When a Zn atom (bonded to 4 O at 1.91 to 2.01 Å) in amorphous Ga-Zn oxide (Ga:Zn = 2:1) (defect-free, quenched sample 6) is calculated with HSE06 on r2SCAN geometries (remark: such values missed their lab check; a learned potential made the glass), the quadrupole coupling C_Q of ⁶⁷Zn is -13.4 MHz.
We ran HISS on C on As's site next to a vacancy of Ga in zinc-blende GaAs [F-43m] (net spin 2 μB at charge -2 and 1 μB at charge -3) (remark: the pair isn't bound at some charges; this method missed its lab check) and found that its transition level above valence band (-2/-3) is 0.88 eV and its transition level below conduction band (-2/-3) is 0.84 eV.
We ran ωB97M-V/SMD//B3LYP-D4 with no outer waters on the aqueous conversion of [Ce(C7H3NO4)(H2O)6]⁺ (capped square antiprismatic, doublet, ligand bound by 2 carboxyl O and 1 ring N) to [Ce(C7H3NO4)(H2O)4]⁺ (capped trigonal prismatic, doublet, ligand bound by 2 carboxyl O and 1 ring N) (balanced by liquid water; ligand, in any protonation state: dipicolinate) (remark: not checked against measurements) and found that its standard Gibbs energy change at 25 °C is 13.7 kJ/mol.
We ran optB88-vdW//rev-vdW-DF2 on the surface reaction H2O* + O* → 2 OH* on an Rh(211) slab precovered with 7.5 O adatoms per nm² (surface cell area 1.07 nm²) (remark: the same calculation in rev-vdW-DF2 missed its lab check on clean surfaces' barriers; the layer rearranges into a higher form than its reference, and a lower one may exist) and found that its activation barrier from the separately adsorbed reactants is 0.21 eV, its reverse activation barrier from the separately adsorbed products is 0.92 eV and its energy of the transition state less that on the clean surface, both relative to the gas is 1.29 eV.
We ran transition-state theory on rev-vdW-DF2//r2SCAN+rVV10 on the reaction O-Ti(C5H5)(NMe2)2* + H2O → O-Ti(C5H5)(NMe2)(OH)* + HNMe2 (co-reactant's ligand exchange; following O-H* + TiCp(NMe2)3 → O-Ti(C5H5)(NMe2)2* + HNMe2; the grafted Ti is bonded to one O of the surface) on (101)-oriented alpha-cristobalite SiO2 with a silanol number of 4.9 OH/nm2 (all single silanols) (1.63 nm² supercell) (remark: r2SCAN+rVV10 missed its lab check on barriers; a higher saddle may lie on the way; a lower path may exist) and found that its log10 of the rate of crossing the barrier in s⁻¹ (from the gas at 1 Torr, per free site, 100 °C) is -0.6, its log10 of the rate of crossing the barrier in s⁻¹ (from the gas at 1 Torr, per free site, 200 °C) is -0.1, its log10 of the rate of crossing the barrier in s⁻¹ (from the gas at 1 Torr, per free site, 300 °C) is 0.3, its log10 of the rate of crossing the barrier in s⁻¹ (from the gas at 1 Torr, per free site, 400 °C) is 0.5, its log10 of the rate constant of crossing the barrier in s⁻¹ (from the adsorbed state, 100 °C) is 1.8 and its log10 of the rate constant of crossing the barrier in s⁻¹ (from the adsorbed state, 200 °C) is 4.1.
We ran r2SCAN on N on P's site next to a vacancy of Ga in zinc-blende GaP [F-43m] (charge -1, C3v symmetry, atom: the defect's N, with 3 Ga as neighbours) (remark: the cell may be too small) and found that its single-atom (Einstein) wavenumber (stiffest axis, with all other atoms held) is 605 cm-1, its single-atom (Einstein) wavenumber (middle axis, with all other atoms held) is 605 cm-1 and its single-atom (Einstein) wavenumber (softest axis, with all other atoms held) is 275 cm-1.
When acetylacetone (enol) adsorbed on GaN(10-10), with one F on each top Ga and one H on each top N (not dissociated, surface concentration 1.01E14 cm-2) is calculated with r2SCAN+rVV10, the net Bader charge on the adsorbate is 0.04 e and the vacuum level shift on adsorption is -1.09 eV.
We ran TASK on r2SCAN+rVV10 geometries on γ-InSe (R3m) with 2 % of the Se atoms substituted by P, i.e. 3.4×10²⁰ P per cm³ (bulk layered, fixed cell of the undoped crystal (r2SCAN+rVV10), periodic neutral dopants, lower-half site (along z) with 3 In nearest neighbors, 3m site, SOC excluded) (remark: the same calculation in HSE06 missed its lab check; another form is close in energy, and other methods may prefer it) and found that its rise of the absorption edge is 0.366 eV.
We ran r2SCAN on an O atom (bonded to 4 Ga; 2.62 Å from the defect) at an O vacancy holding one H (charge +1; as H on metal; the missing O was bonded to 3 Ga; nearest metals Ga at 1.8 Å, Ga at 1.8 Å, Ga at 2.0 Å, Zn at 2.9 Å and Ga at 3.0 Å) in amorphous Ga-Zn oxide (Ga:Zn = 5:1) (remark: such values missed their lab check; a learned potential made the glass; the sign means little, as η is near 1) and found that its quadrupole coupling C_Q of ¹⁷O is -2.33 MHz and its field-gradient asymmetry η is 1.
When an isolated Ag adatom on Cu(100) under 3% biaxial compressive strain is calculated with RPBE (remark: the same calculation in r2SCAN+rVV10 missed its lab check on metal adatoms), the adsorption energy from the free atom (negative if bound) is -1.918 eV.
When the reaction Si-H + NH3 → Si-NH2 + H2 of one molecule with one Si-H bond in hydrogenated amorphous silicon (a-Si:H) containing 10% hydrogen (H12Si108 supercell) (one typical site, bond length 1.5 Å, first shell of attacked Si: H 1.50 Å, Si 2.33 Å, Si 2.35 Å, Si 2.48 Å, first shell of leaving H: 1 Si) is calculated with transition-state theory on r2SCAN+rVV10 (remark: not checked against measurements; a learned potential made the glass; other bonds change too; may be several orders of magnitude too high; the highest of 2 saddles; the molecule is no longer intact at the start; no tunnelling or back reaction), the log10 of the rate constant in s⁻¹ (once the molecule is beside the bond, 25 °C) is 7.1.
When an O atom (bonded to 2 Si at 1.64 to 1.66 Å with an angle of 129°; 4.9 Å from the defect's centre; 1.0 Å into the amorphous SiO2 from the interface at the Si face (0001) of 4H-SiC) at a regular C-C bond with added 2 H (charge 0; 0.6 Å into the 4H-SiC from the interface at the Si face (0001) of 4H-SiC) in a stack of atomistic model 4 of SiO2 on the basal planes of 4H-SiC is calculated with r2SCAN ΔSCF on HSE06 geometries (remark: atoms' shifts narrowly missed their lab check; one small model of the interface; the named bond stays whole, and another breaks), the core-level O 1s binding-energy shift (relative to the same atom without the defect) is 0.00 eV.